Task: estimate the r²SCAN result for monoclinic Cs2PbGeO4 (#5).
Answer: E_f -1.64 eV/atom

Q: What does SevenNet-l3i5 (machine-learned potential) give for rhombohedral ZrNbCN (#160)?
A: The E_f is -1.06 eV/atom.

Task: estimate the LDA result for Sr2ZrPbO6 (P4/mmm) (remark: doubtful: it includes the strain energy of another functional's geometry).
Answer: E_f -2.78 eV/atom

Q: What does PBE+U give for monoclinic Li2TlVO4 (#13)?
A: The E_f is -1.95 eV/atom.

Task: estimate the PBE result for monoclinic FePS3 (#12) (remark: not the ground state; doubtful: it includes the strain energy of another functional's geometry).
Answer: E_f -0.22 eV/atom

Task: estimate the PBE+D3 result for triclinic Te2Se7 (#1) (remark: doubtful: it includes the strain energy of another functional's geometry).
Answer: E_f -0.05 eV/atom

Q: What does LDA give for cubic K2MoCl6 (#225)?
A: The E_f is -1.59 eV/atom.
In experiments on K2MoCl6 (Fm-3m), the formation enthalpy is -1475 kJ/mol (single crystal, 298 K).

Q: What does PET-MAD-S 1.6 (machine-learned potential) give for hexagonal ordered W0.5Mo0.5Te2 (#187) (remark: doubtful: it includes the strain energy of another functional's geometry)?
A: The E_f is -0.19 eV/atom.